Calculated properties

formula	space group	method	calculated E_g (direct) [eV]
vacancy-ordered double perovskite Cs2PbCl6	Fm-3m	HSE06	2.847